compound & space group & case & theory & remark & result \\
\hline
diffusion of the pair of substitutional Ti and a vacancy on Ni sites along the Σ5 (310)[001] symmetric tilt grain boundary in CsCl-type NiAl & - & - & GGA-PBEsol & not checked against measurements; a path might leave an antisite behind; may depend on the cell's width; a lower path may exist & migration barrier (along [1-30]) 4.15 eV; migration barrier in the easiest direction minus the bulk's -0.83 eV; migration barrier in the easiest direction minus the bulk's, plus the segregation energy -2.77 eV \\
Mo & Im-3m & cleavage through a sheet of S on Mo sites in the (100) plane, 2.52 S per nm² or 1 per 4 primitive cells of the plane, neutral cell, cut between atomic planes 1.58 Å apart & PBEsol on rescaled r2SCAN geometries & not checked against measurements; may be of another magnetic state & relaxed work of separation (both faces together) 5.96 J/m² \\
reaction Ni(iPr-amd)2* → Ni(iPr-amd)* + iPr-amd* on Ni/Si-terminated NiSi(010) (axes b < a < c) & - & iPr-amd: N,N'-diisopropylacetamidinate & RPBE//rev-vdW-DF2 & may include a sideways shift of the top layer, which this method favours & energy of the transition state relative to the gas-phase reactant 0.10 eV \\
Ti$_2$AlC & No. 194 & antimony replacing aluminum & PBEsol on r2SCAN geometries & not checked against measurements & solution energy (against bulk Sb and bulk Al) -0.97 eV \\